Computed values

formula & case & theory & remark & result \\
\hline
CH$_3$CHCH* -> CH$_3$CCH* + H* on IrSi(011) with Si termination, in the b < a < c setting & - & r²SCAN+rVV10//rev-vdW-DF2 & the same calculation in rev-vdW-DF2 missed its lab check & activation barrier from the adsorbed reactant 0.89 eV \\
scission of surface-bound CHOH into surface-bound CH and OH on the Co/Si termination of CoSi$_2$(110) & - & RPBE//rev-vdW-DF2 & - & activation barrier from the adsorbed reactant 0.84 eV \\
CH$_2$C(C)CC(CH)CH$_2$* → CH$_2$C(C)CC(CH)CH* + H* on Ru(10$\bar{1}$5) & - & RPBE//rev-vdW-DF2 & - & activation barrier from the adsorbed reactant 1.10 eV \\
reaction Al(CH3CH(CH3)O)(CH3)* → Al(CH3CH(CH3)O)* + CH3* on Al-terminated γ-TiAl(110) & - & RPBE//rev-vdW-DF2 & - & activation barrier from the adsorbed reactant 0.82 eV \\
the reaction B2* → 2 B* on Si-terminated TaSi2(10-12) & - & rev-vdW-DF2 & this method missed its lab check; the surface itself rearranges; a lower path, on which other bonds change too, may exist & activation barrier from the adsorbed reactant 0.94 eV \\
the reaction CCHCHCCHC* → CCHCHC* + CHC* on Si-terminated C54-TiSi2(111) & - & r²SCAN+rVV10//rev-vdW-DF2 & the same calculation in rev-vdW-DF2 missed its lab check; the surface itself rearranges & activation barrier from the adsorbed reactant 2.13 eV \\
CH$_3$N* → CH$_3$* + N* on Ir(111) & - & rev-vdW-DF2 & this method missed its lab check & activation barrier from the adsorbed reactant 1.76 eV \\
AlHF$_2$* → AlHF* + F* on Al/Rh-terminated RhAl(110) & - & rev-vdW-DF2 & this method missed its lab check & activation barrier from the adsorbed reactant 1.04 eV; energy of the transition state relative to the gas-phase reactant -1.58 eV \\
the reaction MoNCl* → MoCl* + N* on Mo/N-terminated β-Mo2N(001) & - & r²SCAN+rVV10//rev-vdW-DF2 & the same calculation in rev-vdW-DF2 missed its lab check; the surface itself rearranges & activation barrier from the adsorbed reactant 0.98 eV \\
HCN* dissociation into CH* and N* on the N/Ti-terminated TiN(100) surface & - & rev-vdW-DF2 & this method missed its lab check & activation barrier from the adsorbed reactant 2.54 eV; energy of the transition state relative to the gas-phase reactant 1.89 eV \\
SiHCl$_2$(a) → SiCl$_2$(a) + H(a) on the Si-terminated (110) face of Mo$_5$Si$_3$ & - & optB88-vdW//rev-vdW-DF2 & the same calculation in rev-vdW-DF2 missed its lab check & activation barrier from the adsorbed reactant 0.72 eV \\
the reaction AlH(Me-amd)* → Al(Me-amd)* + H* on Al/Co-terminated CoAl(110) & Me-amd: N,N'-dimethylacetamidinate & r²SCAN+rVV10//rev-vdW-DF2 & the same calculation in rev-vdW-DF2 missed its lab check; the slab's lower magnetic state isn't used & activation barrier from the adsorbed reactant 0.07 eV \\
SiClI$_3$(a) → SiClI$_2$(a) + I(a) on the Si-terminated (110) face of Mo$_3$Si & - & optB88-vdW//rev-vdW-DF2 & the same calculation in rev-vdW-DF2 missed its lab check; the barrier may be too low, as DFT didn't follow the whole path & activation barrier from the adsorbed reactant 0.15 eV; energy of the transition state relative to the gas-phase reactant -2.28 eV \\
the reaction CHCHC(CHC)CHC* → CCHC(CHC)CHC* + H* on Co(0001) & - & rev-vdW-DF2 & this method missed its lab check & activation barrier from the adsorbed reactant 0.52 eV \\
the reaction HCO* → CH* + O* on Rh(111) precovered with 4.0 CHC per nm² & 1.01 nm² cell & rev-vdW-DF2 & this method missed its lab check on clean surfaces' barriers; the surface itself rearranges; the layer rearranges into a lower form than its reference; counts from the reactant's rearranged layer & activation barrier from the adsorbed reactant 1.64 eV \\
reaction NbCp(CO)* → Nb(CO)* + (Cp)* on Si-terminated NbSi2(10-12) & - & optB88-vdW//rev-vdW-DF2 & the same calculation in rev-vdW-DF2 missed its lab check; the surface itself rearranges; the barrier may be too low, as DFT didn't follow the whole path & activation barrier from the adsorbed reactant 2.92 eV \\